First-principles data

According to HISS, orthorhombic Al₂ZrO₅ (Cmcm) has a calculated band gap of 7.4 eV. According to DFT (PBEsol), Mo4AuGeC2 (P-6m2) has an electronic DOS in a window of about ±0.2 eV centered on the Fermi energy of 0.572 states/eV per atom, a G_Hill of 83.93 GPa, a VRH Young's modulus of 224.9 GPa, a single-crystal elastic constant C11 of 348.2 GPa, a single-crystal elastic constant C12 of 146.3 GPa and a single-crystal elastic constant C13 of 194.7 GPa.